Simulation summary

We ran r²SCAN on Mn5FeRh6 (space group Immm) and found that its states at the Fermi level per eV per atom of its element (Mn 3d) is 0.29, its states at the Fermi level per eV per atom of its element (Fe 3d) is 0.17 and its states at the Fermi level per eV per atom of its element (Rh 4d) is 0.53.
We ran r²SCAN on ZrNi2Ir (space group P4/mmm) and found that its states at the Fermi level per eV per atom of its element (Zr 4d) is 0.17, its states at the Fermi level per eV per atom of its element (Ni 3d) is 0.88 and its states at the Fermi level per eV per atom of its element (Ir 5d) is 0.57.
When Ag$_3$Ga$_2$Sn (space group No. 63) is calculated with r²SCAN, the states at the Fermi level per eV per atom of its element (Ag 4d) is 0.062, the states at the Fermi level per eV per atom of its element (Ga 4s) is 0.12, the states at the Fermi level per eV per atom of its element (Ga 4p) is 0.42, the states at the Fermi level per eV per atom of its element (Sn 5s) is 0.094 and the states at the Fermi level per eV per atom of its element (Sn 5p) is 0.43.
We ran r²SCAN on ScV6Ga6 (space group Immm) and found that its states at the Fermi level per eV per atom of its element (Sc 3d) is 0.61, its states at the Fermi level per eV per atom of its element (V 3d) is 0.78, its states at the Fermi level per eV per atom of its element (Ga 4s) is 0.019 and its states at the Fermi level per eV per atom of its element (Ga 4p) is 0.25.
We ran r²SCAN on Ti2Pt3Zn2 (space group R-3m) and found that its states at the Fermi level per eV per atom of its element (Ti 3d) is 1.07, its states at the Fermi level per eV per atom of its element (Pt 5d) is 0.22 and its states at the Fermi level per eV per atom of its element (Zn 3d) is 0.004.
We ran r²SCAN on LaMg$_2$Au$_4$Zn (space group No. 166) and found that its states at the Fermi level per eV per atom of its element (La 5d) is 1.22, its states at the Fermi level per eV per atom of its element (La 4f) is 0.088, its states at the Fermi level per eV per atom of its element (Au 5d) is 0.075 and its states at the Fermi level per eV per atom of its element (Zn 3d) is 0.005.
We ran r2SCAN+rVV10 on Y$_2$GeTe (space group No. 160) and found that its states at the Fermi level per eV per atom of its element (Y 4d) is 0.083, its states at the Fermi level per eV per atom of its element (Ge 4s) is 0.001, its states at the Fermi level per eV per atom of its element (Ge 4p) is 0.056, its states at the Fermi level per eV per atom of its element (Te 5s) is 0.00 and its states at the Fermi level per eV per atom of its element (Te 5p) is 0.048.
When NiPtTe2 (space group P3m1) is calculated with r2SCAN+rVV10, the states at the Fermi level per eV per atom of its element (Ni 3d) is 0.54, the states at the Fermi level per eV per atom of its element (Pt 5d) is 0.51, the states at the Fermi level per eV per atom of its element (Te 5s) is 0.024 and the states at the Fermi level per eV per atom of its element (Te 5p) is 0.56.
When LaIrSn$_3$ (space group No. 31) is calculated with r²SCAN, the states at the Fermi level per eV per atom of its element (La 5d) is 0.33, the states at the Fermi level per eV per atom of its element (La 4f) is 0.089, the states at the Fermi level per eV per atom of its element (Ir 5d) is 0.32, the states at the Fermi level per eV per atom of its element (Sn 5s) is 0.044 and the states at the Fermi level per eV per atom of its element (Sn 5p) is 0.27.
We ran r²SCAN on Mg$_2$PdAu$_2$ (space group No. 12) and found that its states at the Fermi level per eV per atom of its element (Pd 4d) is 0.14 and its states at the Fermi level per eV per atom of its element (Au 5d) is 0.046.
We ran r²SCAN on Ba$_2$Sr$_6$IrPt (space group No. 225) and found that its states at the Fermi level per eV per atom of its element (Ba 5d) is 1.50, its states at the Fermi level per eV per atom of its element (Sr 4d) is 0.58, its states at the Fermi level per eV per atom of its element (Ir 5d) is 0.22 and its states at the Fermi level per eV per atom of its element (Pt 5d) is 0.097.
We ran r²SCAN on SrCu$_3$Si$_2$ (space group No. 12) and found that its states at the Fermi level per eV per atom of its element (Sr 4d) is 0.44, its states at the Fermi level per eV per atom of its element (Cu 3d) is 0.15 and its states at the Fermi level per eV per atom of its element (Si 3p) is 0.58.
We ran r²SCAN on Zr$_2$Ti$_2$In (space group No. 139) and found that its states at the Fermi level per eV per atom of its element (Zr 4d) is 0.98, its states at the Fermi level per eV per atom of its element (Ti 3d) is 1.11, its states at the Fermi level per eV per atom of its element (In 5s) is 0.083 and its states at the Fermi level per eV per atom of its element (In 5p) is 0.30.
When GeAs (space group No. 166) is calculated with r2SCAN+rVV10, the states at the Fermi level per eV per atom of its element (Ge 4s) is 0.019, the states at the Fermi level per eV per atom of its element (Ge 4p) is 0.014, the states at the Fermi level per eV per atom of its element (As 4s) is 0.006 and the states at the Fermi level per eV per atom of its element (As 4p) is 0.046.
We ran r²SCAN on LaNiAl$_4$ (space group No. 51) and found that its states at the Fermi level per eV per atom of its element (La 5d) is 1.29, its states at the Fermi level per eV per atom of its element (La 4f) is 0.14, its states at the Fermi level per eV per atom of its element (Ni 3d) is 0.54 and its states at the Fermi level per eV per atom of its element (Al 3p) is 0.26.
When BaPd$_4$In$_2$Sn (space group No. 166) is calculated with r²SCAN, the states at the Fermi level per eV per atom of its element (Ba 5d) is 0.67, the states at the Fermi level per eV per atom of its element (Pd 4d) is 0.25, the states at the Fermi level per eV per atom of its element (In 5s) is 0.098, the states at the Fermi level per eV per atom of its element (In 5p) is 0.53, the states at the Fermi level per eV per atom of its element (Sn 5s) is 0.12 and the states at the Fermi level per eV per atom of its element (Sn 5p) is 0.43.
We ran r²SCAN on CrSiSe2F (space group P4/mmm) and found that its states at the Fermi level per eV per atom of its element (Cr 3d) is 0.90, its states at the Fermi level per eV per atom of its element (Si 3p) is 0.17, its states at the Fermi level per eV per atom of its element (Se 4p) is 0.45 and its states at the Fermi level per eV per atom of its element (F 2p) is 0.032.
When LaYGaAl (space group No. 38) is calculated with r²SCAN, the states at the Fermi level per eV per atom of its element (La 5d) is 0.73, the states at the Fermi level per eV per atom of its element (La 4f) is 0.052, the states at the Fermi level per eV per atom of its element (Y 4d) is 0.83, the states at the Fermi level per eV per atom of its element (Ga 4s) is 0.009, the states at the Fermi level per eV per atom of its element (Ga 4p) is 0.41 and the states at the Fermi level per eV per atom of its element (Al 3p) is 0.34.
We ran r²SCAN on Ni$_2$RhAu (space group No. 123) and found that its states at the Fermi level per eV per atom of its element (Ni 3d) is 0.94, its states at the Fermi level per eV per atom of its element (Rh 4d) is 0.75 and its states at the Fermi level per eV per atom of its element (Au 5d) is 0.14.
We ran r²SCAN on LaNiZn$_2$Al (space group No. 44) and found that its states at the Fermi level per eV per atom of its element (La 5d) is 1.16, its states at the Fermi level per eV per atom of its element (La 4f) is 0.12, its states at the Fermi level per eV per atom of its element (Ni 3d) is 0.69, its states at the Fermi level per eV per atom of its element (Zn 3d) is 0.015 and its states at the Fermi level per eV per atom of its element (Al 3p) is 0.77.
When Ti2AsSe6 (space group C2/m) is calculated with r2SCAN+rVV10, the states at the Fermi level per eV per atom of its element (Ti 3d) is 0.28, the states at the Fermi level per eV per atom of its element (As 4s) is 0.18, the states at the Fermi level per eV per atom of its element (As 4p) is 0.039 and the states at the Fermi level per eV per atom of its element (Se 4p) is 0.29.
When HfCo$_2$SiB (space group No. 107) is calculated with r²SCAN, the states at the Fermi level per eV per atom of its element (Hf 5d) is 0.61, the states at the Fermi level per eV per atom of its element (Co 3d) is 0.63, the states at the Fermi level per eV per atom of its element (Si 3p) is 0.19 and the states at the Fermi level per eV per atom of its element (B 2p) is 0.10.
When Pd6InGe (space group P4/mmm) is calculated with r²SCAN, the states at the Fermi level per eV per atom of its element (Pd 4d) is 0.69, the states at the Fermi level per eV per atom of its element (In 5s) is 0.22, the states at the Fermi level per eV per atom of its element (In 5p) is 0.17, the states at the Fermi level per eV per atom of its element (Ge 4s) is 0.054 and the states at the Fermi level per eV per atom of its element (Ge 4p) is 0.27.
We ran r²SCAN on Ti$_{12}$GaAl$_3$ (space group No. 47) and found that its states at the Fermi level per eV per atom of its element (Ti 3d) is 1.10, its states at the Fermi level per eV per atom of its element (Ga 4s) is 0.021, its states at the Fermi level per eV per atom of its element (Ga 4p) is 0.28 and its states at the Fermi level per eV per atom of its element (Al 3p) is 0.29.